Calculated properties

CsRbNa2Cd2O4 (C2) was studied in AM05, where its hole effective mass (harmonic mean over directions) equals 1.312 m_0. Within DFT-r2SCAN, Y2Sc6O (#225) is found to have an a-axis lattice constant of 9.478 angstrom. Within rVV10, a 2D slab of Na2H6PtO6 (#147) (1-layer) is found to have a cleaving energy of 0.62 J/m². Within HISS+SOC, Pd3CuGa2 (#123) is found to have a calculated E_gap of 0.00 eV. Within DFT-HSE06, SnGe2Se2Te(1 1 0) (#36) (thickness t = 11.4 Å) is found to have a γ_surf of 0.04 J/m². Within BLYP, W_Ti in TiCuAl6 (#123) (substitution level 1/4) (remark: doubtful: it includes the strain energy of another functional's geometry) is found to have a substitution energy of 1.21 eV. Cu_Co in Ir7Co (#225) (substitution level 1/4) was studied in DFT-r2SCAN, where its substitution energy equals 0.33 eV. Within vdW-DF3-opt2, the (100) surface of BaAu2Sn2 (P4/nmm) (4.8 Å film) (remark: doubtful) is found to have a density of states N(E) averaged over approximately EF ± 0.2 eV of 0.554 states/eV per atom. Cd2ZnTe3 (#5) was studied in DFT-PBEsol, where its compression modulus equals 44 GPa. Within rVV10, CaRhSiN(1 0 0) (#129) (thickness t = 7.7 Å) is found to have a work function φ of 3.87 eV. Within DFT-PBEsol, a neutral Po-on-Pb antisite in PbPo (Fm-3m) (32-atom cell, Po-rich) (remark: doubtful) is found to have a formation energy of 0.26 eV. Within r²SCAN-L, Y_Ta in hexagonal TaB2 (Y doping level: 12.5%) is found to have a density of states N(E) averaged over approximately EF ± 0.4 eV of 0.308 states/eV per atom. Within PET-MAD-S 1.6 (machine-learned potential), ordered Mg3In0.5Al0.5 (#123) is found to have a formation enthalpy of -0.06 eV/atom. Within DFT-PBEsol, Ag_Zn (4-fold site) in La2ScZn3Ga4 (#21) (substitution level 1/9) is found to have a substitution energy of 0.10 eV. Within v2-sregTM, La3Au2Si4(0 0 1) (#12) (thickness t = 8.3 Å) is found to have a density of states N(E) averaged over approximately EF ± 0.2 eV of 0.668 states/eV per atom. ordered Cd0.8Zn0.2Te(0 1 0) (#8) (thickness t = 4.5 Å) was studied in PET-MAD-S 1.6 (machine-learned potential), where its γ_surf equals 0.24 J/m². Within TM, Ru_Ga in NaCl-type GaN (substitution level 1/16) (remark: doubtful: it includes the strain energy of another functional's geometry) is found to have a substitution energy of 2.27 eV. Within v2-sregTM, Sr2Au3Ag (#8) is found to have a density of states N(E) averaged over approximately EF ± 0.2 eV of 0.314 states/eV per atom. Within DFT-HSE06, the (010) surface of Hf2CuGe (P21/m) (11.2 Å film) is found to have a work function φ of 3.71 eV. Within rMS-RPBEl, Ge_Nb in cubic Nb3Sn (substitution level 1/24) (remark: doubtful: it includes the strain energy of another functional's geometry) is found to have a substitution energy of 0.02 eV. Within HSE06+D3(BJ), V_Ta^0 in HfTaSnS6 (#156) (36 atoms per supercell) is found to have a density of states N(E) averaged over approximately EF ± 0.4 eV of 0.160 states/eV per atom. Pt substituting for Au in AuCu3Al2 (C2/c) (1 in 8) was studied in DFT-PBEsol, where its density of states N(E) averaged over approximately EF ± 0.4 eV equals 0.209 states/eV per atom. Within HISS, Se_Ag (5-fold site) in Ag6SiSO8 (#141) (substitution level 1/12) is found to have a calculated energy gap between occupied and unoccupied states of 1.613 eV, a total magnetization of the cell of 1 μ_B and a maximum site-projected spin moment of 0.286 μ_B. Ba3MoO6(0 1 0) (#12) (thickness t = 9.1 Å) was studied in r²SCAN+D3(BJ) (remark: doubtful: the cells may differ in a second way, such as a distortion that only some of them made, so their differences needn't come from the stated change), where its γ_surf equals 1.02 J/m².